r2SCAN predicts that Mn3Te (space group Pmmn) has a shear modulus of 19 GPa and a Young's modulus of 46 GPa. r2SCAN gives tetragonal Zn$_{2}$TeS (space group I$\bar{4}$2d) a shear modulus of 30 GPa and a Young's modulus of 78 GPa. r2SCAN predicts that orthorhombic LaMgAlS$_{4}$ (space group Imma) has a shear modulus of 28 GPa and a Young's modulus of 75 GPa. r2SCAN predicts that tetragonal Au$_{2}$InAlTe$_{4}$ (space group I$\bar{4}$) has a shear modulus of 18 GPa and a Young's modulus of 49 GPa. r2SCAN predicts that rhombohedral BiCl$_{3}$ (space group R$\bar{3}$c) has a shear modulus of 11 GPa and a Young's modulus of 29 GPa. r2SCAN gives HgF2 (space group Fm-3m) a shear modulus of 19 GPa and a Young's modulus of 53 GPa. r2SCAN predicts that cubic Mg$_{2}$MoO$_{4}$ (space group Fd$\bar{3}$m) has a shear modulus of 54 GPa and a Young's modulus of 147 GPa. r2SCAN gives orthorhombic HfTa$_{2}$ON$_{4}$ (space group Cmcm) a shear modulus of 94 GPa and a Young's modulus of 245 GPa. r2SCAN gives trigonal Ir$_{3}$Si$_{2}$ (space group P$\bar{3}$m1) a shear modulus of 115 GPa and a Young's modulus of 302 GPa. PBEsol gives hexagonal ScBeB (space group P6$_{3}$/mmc) a shear modulus of 112 GPa and a Young's modulus of 265 GPa. r2SCAN+U predicts that tetragonal Ti$_{2}$O$_{2}$Te (space group I4/mmm) has a shear modulus of 51 GPa and a Young's modulus of 130 GPa. r2SCAN+U gives triclinic Er$_{2}$Mo$_{2}$O$_{7}$ (space group P1) a shear modulus of 81 GPa and a Young's modulus of 208 GPa. r2SCAN+rVV10 predicts that KGe2Si5Sb (space group R3m) has a shear modulus of 32 GPa and a Young's modulus of 81 GPa. r2SCAN gives GaAl4N5 (space group P3m1) a shear modulus of 128 GPa and a Young's modulus of 320 GPa. r2SCAN+rVV10 predicts that cubic Ba$_{3}$Sc$_{2}$Si$_{3}$Te$_{12}$ (space group Ia$\bar{3}$d) has a shear modulus of 17 GPa and a Young's modulus of 45 GPa. r2SCAN gives Zr5Ti4 (space group P6/mmm) a shear modulus of 47 GPa and a Young's modulus of 121 GPa. r2SCAN predicts that ErNi6Si4 (space group P-6m2) has a shear modulus of 80 GPa and a Young's modulus of 210 GPa. r2SCAN+rVV10 predicts that cubic Rb$_{4}$Sr$_{28}$Sn$_{11}$Bi$_{28}$ (space group P23) has a shear modulus of 12 GPa and a Young's modulus of 31 GPa. r2SCAN+rVV10 predicts that rhombohedral HfZrAsTe (space group R3m) has a shear modulus of 53 GPa and a Young's modulus of 138 GPa. r2SCAN predicts that hexagonal KCa$_{3}$N$_{12}$ (space group P6/mmm) has a shear modulus of 34 GPa and a Young's modulus of 86 GPa. r2SCAN predicts that rhombohedral ScInSe$_{2}$ (space group R$\bar{3}$m) has a shear modulus of 27 GPa and a Young's modulus of 67 GPa. r2SCAN gives monoclinic Sc$_{5}$ZrN$_{6}$ (space group C2/m) a shear modulus of 173 GPa and a Young's modulus of 412 GPa. r2SCAN gives rhombohedral HfTa$_{2}$Nb$_{5}$ (space group R3m) a shear modulus of 42 GPa and a Young's modulus of 115 GPa. PBEsol gives rhombohedral Pt$_{4}$ZnSi$_{3}$ (space group R3) a shear modulus of 31 GPa and a Young's modulus of 88 GPa.